Calculated properties

Calculations on the recoil ejection of HfCl from the surface of amorphous HfO2 with 6.7 OH per nm², then modified (OH replaced by Cl: 5.0 per nm²) (kick along the outward normal to the group HfCl as a whole, which has 3 Hf-O and 2 Hf-Cl bonds to the surface and whose Hf lies 2.36 Å below the highest atom, 1.19 nm² cell at 0 K, one trajectory after a recoil of 13.25 eV, the departing fragment being the kicked atoms with any ligands that hung on them, less any that have broken away) with r2SCAN molecular dynamics (remark: may be off, as the trajectory didn't conserve energy well; a learned potential made the glass) yield a fragment magnetic moment from atomic-sphere integration, t = 200.73 fs of 0.00 μ_B and a fragment magnetic moment from atomic-sphere integration, t = 265.23 fs of 0.00 μ_B.